Simulation summary

We ran MACE-MPA-0 (machine-learned potential) on TiW2 (space group Fmmm) and found that its wavenumber of the lowest-lying optical phonon at the Brillouin zone centre (negative if imaginary) is 115.1 cm⁻¹.
We ran PET-MAD-S 1.6 (machine-learned potential) on tetragonal K2TaSbO6 (space group #123) and found that its wavenumber of the lowest-lying optical phonon at the Brillouin zone centre (negative if imaginary) is 35.78 cm⁻¹.
When Hf2Si2SeS (space group P4mm) (+0.5% uniaxial strain along [001]) is calculated with PBE, the wavenumber of the lowest-lying optical phonon at the Brillouin zone centre (negative if imaginary) is 93.76 cm⁻¹.
We ran PBE+D3(BJ) on hexagonal SnSSe (space group #186) (on the lattice of WSSe) and found that its wavenumber of the lowest-lying optical phonon at the Brillouin zone centre (negative if imaginary) is 33.95 cm⁻¹.
We ran PET-OMat-S (machine-learned potential) on orthorhombic Ni3Cu3Sb2 (space group #25) and found that its wavenumber of the lowest-lying optical phonon at the Brillouin zone centre (negative if imaginary) is 89.48 cm⁻¹.
We ran SevenNet-l3i5+D3(BJ) (machine-learned potential) on tetragonal ordered HfSn0.5Si0.5O4 (space group #119) and found that its wavenumber of the lowest-lying optical phonon at the Brillouin zone centre (negative if imaginary) is 69.78 cm⁻¹.
When cubic CsRbPtCl6 (space group #216) (at 2 GPa) is calculated with PET-MAD-S 1.6 (machine-learned potential), the wavenumber of the lowest-lying optical phonon at the Brillouin zone centre (negative if imaginary) is 78.38 cm⁻¹.
We ran PBE on a nanosheet of InI (+1% uniaxial strain in its plane, at right angles to a shortest lattice vector, other dimensions held) and found that its wavenumber of the lowest-lying optical phonon at the Brillouin zone centre (negative if imaginary) is 25.65 cm⁻¹.
When cubic TiNbRu2 (space group #225) (at 15 GPa) is calculated with SevenNet-0 (machine-learned potential), the wavenumber of the lowest-lying optical phonon at the Brillouin zone centre (negative if imaginary) is 94.48 cm⁻¹.
We ran PBEsol on tetragonal RbLiMgF4 (space group #123) and found that its wavenumber of the lowest-lying optical phonon at the Brillouin zone centre (negative if imaginary) is -58.14 cm⁻¹.
We ran PET-OMat-S (machine-learned potential) on GaAlNP (space group Pmc21) and found that its wavenumber of the lowest-lying optical phonon at the Brillouin zone centre (negative if imaginary) is 106.8 cm⁻¹.
When a nanosheet of WSSe (-1.6% biaxial strain in its plane) is calculated with r²SCAN, the wavenumber of the lowest-lying optical phonon at the Brillouin zone centre (negative if imaginary) is 205.3 cm⁻¹.
We ran SevenNet-l3i5 (machine-learned potential) on orthorhombic ZrSnO4 (space group #65) and found that its wavenumber of the lowest-lying optical phonon at the Brillouin zone centre (negative if imaginary) is 126.6 cm⁻¹.
When rutile SnO2 (+3% uniaxial strain along [001], other dimensions held) is calculated with PBEsol, the wavenumber of the lowest-lying optical phonon at the Brillouin zone centre (negative if imaginary) is 122.8 cm⁻¹.
We ran PBE on tetragonal ordered Sn0.5Ge0.5O2 (space group #82) and found that its wavenumber of the lowest-lying optical phonon at the Brillouin zone centre (negative if imaginary) is 120.2 cm⁻¹, its ε∞ (isotropic average) is 2.922, its direction-averaged n(0) is 1.710 and its Δn (ne − no) is 0.015.
When trigonal ordered In0.25Ga0.75Te (space group #156) is calculated with PET-OMAD-S+D3(BJ) (machine-learned potential), the wavenumber of the lowest-lying optical phonon at the Brillouin zone centre (negative if imaginary) is 24.54 cm⁻¹.